DFT (r2SCAN) run on amorphous ternary oxide containing indium and gallium in a mole ratio of 1 to 5, In atom (with a share of the trapped electrons; neighbours O at 2.11, 2.12 and 2.13 Å; nearest metal Ga at 2.62 Å; 5.15 Å from the defect) at an O vacancy holding one H (charge -1; as H on metal; the missing O was bonded to 3 Ga; nearest metals Ga at 1.8 Å, Ga at 1.8 Å, Ga at 2.6 Å, Ga at 3.4 Å and Ga at 3.5 Å) (remark: a learned potential made the glass; metals trap two of the electrons, and in HSE06 such forms are almost never as stable as charge +1; includes a lasting rearrangement of the glass) finished: change in atomic-sphere s occupancy Δns (same atom, with the defect minus without) = 0.15
r2SCAN+rVV10 run on clean GaAs(001)-β2(2×4), neutral N atom on As's site, 2.55 nm² cell (remark: this method missed its lab check) finished: surface segregation energy from layer 7 to the outermost layer, negative if favored = 0.11 eV, segregation energy from the seventh atomic layer to the third atomic layer (a fourfold site) (negative if favourable) = -0.54 eV, segregation energy from the seventh atomic layer to the third atomic layer (a threefold site next to one anion) (negative if favourable) = 0.28 eV, energy of segregation from the seventh to the fifth atomic layer, negative when favourable = -0.27 eV
r2SCAN+rVV10 run on shorted metal-insulator-metal capacitor with WSi₂(110) electrodes and a wurtzite AlN(0001) dielectric, 8 cation planes thick, tetragonal WSi2 strained to fit the film, abrupt single-domain model, polarized from bottom to top, with one N moved from the film's outermost layer into the electrode at the bottom interface, one per 75 Å², neutral cell (remark: not checked against measurements; an electrode reconstructed) finished: relaxed vacancy–W nearest-neighbor distance = 2.29 Å, relaxed vacancy–Si nearest-neighbor distance = 2.26 Å, relaxed vacancy–N nearest-neighbor distance = 2.92 Å, relaxed vacancy–Al nearest-neighbor distance = 1.90 Å, shortest N–W separation of the relocated N after relaxation = 1.95 Å, shortest N–Si separation of the relocated N after relaxation = 1.79 Å
ωB97X-D3(BJ) run on the gas-phase ligand exchange Ta((CH3)3CN)(N(CH3)2)3 + BH3 → TaH((CH3)3CN)(N(CH3)2)2 + BH2N(CH3)2 finished: entropy of the singlet transition state for step 2 of 2 relative to the separated reactants at 298 K and 1 bar = -160.0 J/(mol K), ΔE_ZPE (separated reactants → transition state of singlet step 2 of 2) = 14.8 kJ mol⁻¹
r2SCAN with semicore states run on amorphous In-Ga oxide (In:Ga = 1:1), Ga atom (bonded to 5 O at 1.86 to 1.99 Å), defect-free, quenched sample 6 (remark: such values missed their lab check; a learned potential made the glass) finished: ⁷¹Ga C_Q = 24.9 MHz
binary-encounter-Bethe (BEB) theory on G0W0 levels//ωB97X-D3(BJ) run on gaseous SiMe(NCO), name: (isocyanato)(methyl)silicon (remark: not checked against measurements) finished: total electron impact ionisation cross-section at 70 eV = 11.2 Å², total electron impact ionisation cross-section at 100 eV = 10.9 Å², total electron impact ionisation cross-section at 200 eV = 8.71 Å², total electron impact ionisation cross-section at 500 eV = 5.14 Å², total electron impact ionisation cross-section at 1000 eV = 3.12 Å²
rev-vdW-DF2 run on Si₃H₈ on Ni/Si-terminated NiSi(111) in the presence of preadsorbed PF₃ (2.6 × 10¹⁴ cm⁻²), in-plane cell area 1.16 nm² (remark: an adsorbed state may be short-lived) finished: longest Si-H bond length in the adsorbate = 1.56 Å, r(Si–Si) within the adsorbate = 2.36 Å
HSE06 on r2SCAN geometries run on amorphous Ga-Zn oxide (Ga:Zn = 5:1), Ga atom (bonded to 4 O; 3.95 Å from the defect) at an O vacancy holding one H (charge +1; as H on metal; the missing O was bonded to 3 Ga; nearest metals Ga at 1.8 Å, Ga at 1.8 Å, Ga at 2.0 Å, Zn at 2.9 Å and Ga at 3.0 Å) (remark: such values missed their lab check; a learned potential made the glass) finished: ⁷¹Ga C_Q = 15.9 MHz